Simulation summary

GGA-PBE run on FeNi (space group Pm-3m, cubic) finished: formation energy from the elements = 0.08 eV/atom
r²SCAN run on Cs2PbSnI6 (space group P4/m) (remark: doubtful: it includes the strain energy of another functional's geometry) finished: formation energy from the elements = -1.26 eV/atom
PBE+D3 run on ZnSiN2 (zinc silicon nitride) (space group R3m, rhombohedral) (remark: doubtful: it includes the strain energy of another functional's geometry) finished: formation energy from the elements = -0.55 eV/atom
r²SCAN+D3(BJ) run on ZrSnS4 (space group P-3m1, trigonal) finished: formation energy from the elements = -1.24 eV/atom
BLYP run on TaMoGeSi3 (space group Amm2, orthorhombic) finished: formation energy from the elements = -0.01 eV/atom
MACE-MPA-0 (machine-learned potential) run on TaNbC (space group P3m1, trigonal), P3m1-ordered, unlike-pair fraction 10% finished: formation energy from the elements = -0.58 eV/atom
r²SCAN+rVV10 run on Au3Ag3In2Sn (space group P3m1) (remark: doubtful: it includes the strain energy of another functional's geometry) finished: formation energy from the elements = -0.02 eV/atom
GGA-PBEsol run on HfZrVN3 (space group P-3m1, trigonal) (remark: doubtful: it includes the strain energy of another functional's geometry) finished: formation energy from the elements = -1.72 eV/atom
GGA-PBEsol run on normal spinel manganese gallium oxide finished: formation energy from the elements = -1.79 eV/atom
MACE-MPA-0+D3(BJ) (machine-learned potential) run on Al3GaS6 (space group R3, rhombohedral) finished: formation energy from the elements = -1.03 eV/atom
PET-OMat-S (machine-learned potential) run on Nb4TaN5 (space group R-3m, rhombohedral) finished: formation energy from the elements = -0.91 eV/atom
SevenNet-l3i5+D3(BJ) (machine-learned potential) run on SrCaTi2O6 (space group P4/mmm, tetragonal) finished: formation energy from the elements = -3.20 eV/atom
GGA-PBEsol run on HfMoN2 (space group P-6m2) finished: formation energy from the elements = -1.05 eV/atom
PBE+D2 run on LiSn2C4 (space group Amm2) (remark: doubtful: it includes the strain energy of another functional's geometry) finished: formation energy from the elements = 0.62 eV/atom
GGA-PBEsol run on Pd4PtGe (space group P-6m2, hexagonal) finished: formation energy from the elements = -0.21 eV/atom
r²SCAN run on AgInSn (space group F-43m, cubic) finished: formation energy from the elements = 0.11 eV/atom
LAK run on PbSnHf2O6 (space group P4/mmm, tetragonal) (remark: doubtful: it includes the strain energy of another functional's geometry) finished: formation energy from the elements = -2.78 eV/atom
GGA-PBEsol run on Cd3O2S (space group P-3m1, trigonal) finished: formation energy from the elements = -0.82 eV/atom
MACE-MPA-0 (machine-learned potential) run on Ru5Ga3 (space group Cmmm, orthorhombic) finished: formation energy from the elements = -0.10 eV/atom
WC run on CdHgSeTe (space group I-4m2, tetragonal) (remark: doubtful: it includes the strain energy of another functional's geometry) finished: formation energy from the elements = -0.26 eV/atom
MACE-MPA-0 (machine-learned potential) run on PbSi2N4 (space group I-42d, tetragonal) finished: formation energy from the elements = -0.32 eV/atom
GGA-PBEsol run on InGaAlAs3 (space group Imm2, orthorhombic) finished: formation energy from the elements = -0.30 eV/atom
PET-OMat-S (machine-learned potential) run on RuCu2Al (space group Fm-3m, cubic) finished: formation energy from the elements = -0.03 eV/atom
PET-MAD-S 1.6 (machine-learned potential) run on AgInTe2 (silver indium ditelluride) (space group P4/mmm, tetragonal) finished: formation energy from the elements = -0.23 eV/atom; vs experiment: AgInTe2 (I-42d): formation enthalpy = -123 kJ/mol
GGA-PBEsol run on BaNdV2O5 (space group P4/mmm, tetragonal) (remark: doubtful: the run may have ended in a false, metastable or unconverged electronic or spin state) finished: formation energy from the elements = -2.76 eV/atom
r²SCAN+SOC run on NbZrGe2Si8 (space group Amm2, orthorhombic) (remark: doubtful: it includes the strain energy of another functional's geometry) finished: formation energy from the elements = 0.09 eV/atom
GGA-PBEsol run on Ge4SSeTe2 (space group Pm) finished: formation energy from the elements = -0.15 eV/atom
WC run on KNaGa2O4 (space group P-1, triclinic) finished: formation energy from the elements = -1.95 eV/atom
PET-MAD-S 1.6 (machine-learned potential) run on TaHf2C3 (space group Immm) finished: formation energy from the elements = -1.03 eV/atom
LDA run on SiGe7 (space group Pmm2, orthorhombic) finished: formation energy from the elements = 0.01 eV/atom
PBE+D3(BJ) run on Pt2S3Se (space group P3m1) finished: formation energy from the elements = -0.41 eV/atom
r²SCAN run on InAgZr2O6 (space group I-42m) finished: formation energy from the elements = -2.55 eV/atom